Simulation summary

| formula | symmetry | system | method | remark | result |
|---|---|---|---|---|---|
| Sc6Te3SeS2 | C2/m | - | PBEsol | - | E_f -1.57 eV/atom |
| Zn5CdO6 | C222 | neutral V_Zn center (site 2 of 3), 24-site supercell, all Δμ = 0 relative to the elemental phases | PBEsol | - | formation energy 5.43 eV |
| InRh5Sc4 | P4/mmm | (110) slab, 4.5 Å thick layer | HSE06 | - | WF 4.18 eV |
| Cs2PbF2Cl2 | I4/mmm | (100) surface, 9.7 Å film | LDA | doubtful: it includes the strain energy of another functional's geometry | surface energy σ 0.28 J/m2 |
| La3N2S | P-3m1 | (11-20) slab, 5.7 Å thick layer | HSE06 | doubtful: it includes the strain energy of another functional's geometry | surface energy σ 1.29 J/m2 |
| W3Nb4 | R-3m | (0001) slab, 13.0 Å thick layer | r2SCAN+SOC | - | density of states within about 0.2 eV of the Fermi energy 0.785 states/eV per atom |
| AcCN2F | P2_1/m | Ge_C center, 1 out of 6 | SCAN+rVV10 | doubtful: it includes the strain energy of another functional's geometry | substitution energy E_sub 3.36 eV |
| Sn3Al2Zn3N8 | Pm | - | HSE06 | - | density of states within about 0.4 eV of the Fermi energy 0.074 states/eV per atom |
| Ni6V6O19Cl2 | P1 | middle pair | PBEsol | - | total spin moment per cell 10 Bohr magnetons; largest atomic spin magnetic moment 1.464 Bohr magnetons |
| ZnNiY2 | Fm-3m | (110) slab, 7.3 Å thick layer | r2SCAN | - | mean nearest-neighbour distance 2.885 Å; separation of the film's two opposite outermost atomic planes 5.010 Å; min. internuclear distance 2.680 Å |
| AlInSrTe4 | - | (100)-oriented slab, thickness ≈ 12 Å, indices referred to the ordered cell | LDA | - | E_vac − E_CBM 4.61 eV |
| Hf4Se | - | (100)-oriented slab, approximately 8 Å thick, with Sn on the outermost Hf sites | LDA | - | WF 4.65 eV |